Within PBEsol on HSE06 geometries, a pair made of N incorporated on the O sublattice and a Cu interstitial defect (N(O)–Cu(i)) in α-Al2O3 (charge +1, spin 1/2, about C1 symmetry, nucleus: O with 4 Al at 1.89 to 2.06 Å and 1 Cu at 2.03 Å, 2.03 Å from the atom with the most spin) is found to have a Fermi contact hyperfine coupling a_iso of ¹⁷O of -19.3 MHz, a ¹⁷O anisotropic HFCC A_aniso (A∥ = A_iso + 2A_aniso) of -8.59 MHz, a ¹⁷O quadrupole coupling constant of 1.80 MHz and a Voronoi spin population of the atom of 0.046 electrons.

Al on Si's site next to Be on Si's site in 4H-SiC [P63mc] (in its lowest form at each charge) was studied in r2SCAN meta-GGA (remark: the spin is unsure; not checked against measurements), where its relaxation volume ΔV_rel of the 0 charge state equals 2.5 Å^3, its strain derivative of the formation energy in charge state 0 under tensile biaxial strain in the (001) plane equals -19 meV/%, its strain derivative of the defect formation energy for uniaxial stress along [100] (tensile strain positive), charge state 0, minimum over defect orientations equals -45 meV/% and its strain derivative of the defect formation energy for uniaxial stress along [100] (tensile strain positive), charge state 0, maximum over defect orientations equals 11 meV/%.

Within HSE06 ΔSCF on r2SCAN+rVV10 geometries, a C atom (in C4H10Al; bonded to 2 H, C and Al) of reacted AlEt3 (split into C4H10Al (on Al and N) and C2H5 (on Al)) on pristine AlN(10-10) (coverage 1.08 per nm²) (remark: not checked against measurements; other products may be lower) is found to have a binding-energy shift ΔEB of the C 1s level relative to C with 2 H, C and Al as neighbors in gaseous Et3Al of -0.35 eV.

Within r2SCAN meta-GGA, an In atom (with a share of the trapped electrons; neighbours O at 2.08, 2.12, 2.19, 2.20 and 2.34 Å; nearest metal Ga at 3.07 Å; 2.19 Å from the defect) at an O vacancy with one H 4.4 Å away (charge -1; as H on metal; the missing O was bonded to 3 In; the metals nearest to the vacant site are In at 1.5 Å, In at 2.2 Å, Ga at 2.5 Å, In at 2.7 Å and In at 3.5 Å) in amorphous In-Ga-Zn-O (In:Ga:Zn = 3:1:2) (remark: not checked against measurements; a learned potential made the glass; it may ionize in a larger cell; metals trap two of the electrons, and in HSE06 such forms are almost never as stable as charge +1; includes a lasting rearrangement of the glass; without the cell's charged background, about 0.2 eV higher per unit of positive charge; with the core hole its sign may differ) is found to have a ΔEB(In 1s, initial state) with respect to the pristine-film In average of 0.27 eV and a change in the atom's initial-state In 1s binding energy on introducing the defect of 0.30 eV.

Within HSE06 (relaxed in HSE06), the F_O defect in a-In-Ga-O (In/Ga = 1/5) (at an O site originally bonded to Ga at 1.84 Å, Ga at 1.84 Å, Ga at 1.92 Å, Fermi level at the conduction band minimum, against ½F2 and ½O2) (remark: a learned potential made the glass; not checked against measurements; one site in one model; it settled at another place or with other bonds; includes a lasting rearrangement of the glass) is found to have a formation energy in charge state +1 of 0.07 eV.

CH3OH adsorbed on Mo(321) precovered with 1.2 C6H6 per nm² (1.67 nm² cell) was studied in rev-vdW-DF2, where its Bader net charge Q_ads equals -0.08 e, its ΔΦ (after minus before adsorption) equals -0.24 eV and its ω_max of the adsorbate (harmonic) equals 3166 cm-1.

Within LAK on r2SCAN geometries, an O atom (bonded to 2 Ga and 2 Zn; to 1 In, 2 Ga and 1 Zn without the defect; 2.90 Å from the defect) at interstitial H (charge -1; as a hydroxyl; nearest metals Ga at 2.3 Å, Zn at 2.5 Å, Zn at 3.0 Å, In at 3.2 Å and Zn at 3.4 Å) in amorphous In-Ga-Zn-O (In:Ga:Zn = 1:3:2) (remark: such values missed their lab check; a learned potential made the glass; metals trap two of the electrons, and in HSE06 such forms are almost never as stable as charge +1) is found to have a NQCC C_Q for ¹⁷O of -3.18 MHz.

Within B2GP-PLYP-D3(BJ)//ωB97X-D3(BJ), the electron-induced dipolar dissociation of gaseous BCl2(NiPr2) into Cl⁻ and BCl(NiPr2)⁺ (remark: not checked against measurements) is found to have a thermochemical threshold at 0 K of 7.33 eV.